Crystal	System	Theory	Remark	Result
aqueous cleavage of the Si-C bond of Si(OH)F2-CH2SiH3 (a cluster model of SiC or SiCO) by HF with H3O⁺	3 further explicit waters, etchant at 1 mol/L, its parts already together, associative path	ωB97M-V/SMD//B3LYP-D4	this method missed its lab check	complexation free energy at 25 °C (reactant complex minus separated reactants) 23.0 kJ/mol; Gibbs free energy of the first transition state (Si-F bond formation and H transfer) relative to the separated reactants at 25 °C 49.2 kJ/mol; Gibbs energy of the addition intermediate at 25 °C measured from the isolated reactants 33.1 kJ/mol; Gibbs energy of TS II relative to the separated reactants, Si–O bond formation, Si–C bond cleavage and H transfer, 25 °C 144.3 kJ/mol; Gibbs free energy of the product complex relative to the separated reactants at 25 °C -55.9 kJ/mol
extra O atom at an interstitial site near the amorphous Hf$_{0.5}$Zr$_{0.5}$O$_2$/amorphous SiO$_2$ interface	5.8 Å into the amorphous Hf0.5Zr0.5O2 from interface 2, bonded to 2 O at charge +2, bonded to 1 Hf + 2 Zr at charge -2, Fermi level at the VBM of amorphous Hf0.5Zr0.5O2, against O2 molecules	DFT-r2SCAN	one site in one model; the defect moves or rebonds away from this site; not converged with the cell's size; its depth differs with its charge; not checked against measurements	E$_f$ (q = -2) 2.83 eV
bare Pt(111) surface	surface Pt atom (bonded to 9 Pt, and to C and Co of the adsorbate; 0.3 Å above the adsorbate-free surface's top heavy atom) beside the adsorbed product of the step CoCp(CO)2 → Co(C5H5)(CO)* + CO*, coverage 0.94 per nm²	r²SCAN ΔSCF on r²SCAN+rVV10 geometries	its lab check passed, but had no case like this; not fully relaxed in its magnetic state; the product may have lower forms	BE(Pt 4f7/2) relative to the Fermi edge with single-line experimental calibration 71.62 eV; Pt 4f7/2 chemical shift referenced to the substrate's own Pt 4f7/2 line 0.56 eV; Pt 4f7/2 CLS in the initial-state approximation, relative to the substrate peak 0.11 eV; final-state contribution to the Pt 4f7/2 core-level shift relative to the substrate peak 0.45 eV
single Mn atom adsorbed at the B step edge (triangular microfacet) of Hf(0001)	-	transition-state theory on RPBE with PBEsol's prefactor	the same calculation in r2SCAN+rVV10 missed its lab check on barriers; functionals disagree on its spin	single-path rate of adatom descent at the step via the hopping mechanism at 25 °C 0.0033 s⁻¹; single-path rate of adatom descent at the step via the hopping mechanism at 100 °C 3.2 s⁻¹; single-path rate of adatom descent at the step via the hopping mechanism at 250 °C 7800 s⁻¹; single-path rate of adatom descent at the step via the hopping mechanism at 400 °C 590000 s⁻¹
gaseous PdH(acac)	name: (acetylacetonato)hydridopalladium	binary-encounter-Bethe (BEB) theory on G0W0 levels//ωB97X-D3(BJ)	not checked against measurements	rate coefficient for ionization by electron impact (Maxwell–Boltzmann distribution, k_BT_e = 2 eV) 7.2e-16 m³/s; rate coefficient for ionization by electron impact (Maxwell–Boltzmann distribution, k_BT_e = 3 eV) 5.2e-15 m³/s; rate coefficient for ionization by electron impact (Maxwell–Boltzmann distribution, k_BT_e = 5 eV) 3.2e-14 m³/s; rate coefficient for ionization by electron impact (Maxwell–Boltzmann distribution, k_BT_e = 10 eV) 1.6e-13 m³/s
surface reaction CH$_3$CH$_2$I* → CH$_2$CH$_2$I* + H* over Rh(111) in the presence of 1.9 adsorbed acac groups per nm²	1.57 nm² cell, acac: acetylacetonate	RPBE//rev-vdW-DF2	not checked against measurements; an adsorbed state may be short-lived	reaction energy E$_{rxn}$, non-interacting separate adsorbates 0.57 eV
the gas-phase protolysis W(NH2)3Br2 + NH3 → W(NH2)4Br + HBr	-	PW6B95-D3(BJ)//ωB97X-D3(BJ)	the same calculation in ωB97M-V missed its lab check on activation energies; the saddle lies below the separated products; strong spin-orbit coupling is left out	enthalpy of the doublet transition state relative to the separated reactants at 298 K 44.1 kJ/mol
amorphous InGaZnO4 with 6.9 OH per nm²	band of the O-H stretch of hydrogen-bonded OH bonded to Al and In (one mode per cell) at the reacting site after the step O-AlCl2* + H2O → O-AlCl(OH)* + HCl (earlier: AlCl3 monomer binds at O-H and loses Cl as HCl), 1.2 nm² cell	r²SCAN+rVV10	one small patch, and a learned potential made the glass; the product may have lower forms	mean internuclear distance r of the bonds taking part in the stretch 0.987 Å; hydrogen-to-oxygen distance in the hydrogen bond 1.77 Å
subsurface interstitial C under the Al-terminated NiAl(100) surface	1.5 C atoms/nm², most stable site 2.15 to 4.3 Å deep	RPBE on rescaled rev-vdW-DF2 geometries	the same calculation in rev-vdW-DF2 missed its lab check on pure metals	relative energy (on-surface carbon taken as zero) 2.73 eV
reaction Al(dmap)Cl* → Al(dmap)* + Cl* on Al/Cu-terminated η2-CuAl(001) (axes b < c < a)	dmap: 1-dimethylamino-2-propoxide	rev-vdW-DF2	the saddle has no imaginary mode on a rigid slab	TS Al···Cl distance (bond cleavage) 3.42 Å; ZPE difference between transition state and initial state 0.00 eV
the reaction AlH(Me-amd)* → AlH* + Me-amd* on Co(0001)	Me-amd: N,N'-dimethylacetamidinate	optB88-vdW//rev-vdW-DF2	this method puts whole depositions too far uphill	reaction energy E$_{rxn}$, non-interacting separate adsorbates 0.83 eV
Zn-S bond breaking by OH⁻(aq) in ZnS modeled as a Zn(OH)(H$_2$O)$_2$-SH cluster	3 further explicit waters, etchant at 1 mol/L, hydrolysis	ωB97M-V/C-PCM//B3LYP-D4	this method missed its lab check; includes the metal's uptake of water; the metal may hold too few waters	complexation free energy at 25 °C (reactant complex minus separated reactants) -55.5 kJ/mol; ΔG$_{TS}$ vs. isolated reactants (Zn–O formation + Zn–S scission, T = 25 °C) 10.3 kJ/mol; Gibbs free energy of the product complex relative to the separated reactants at 25 °C -3.7 kJ/mol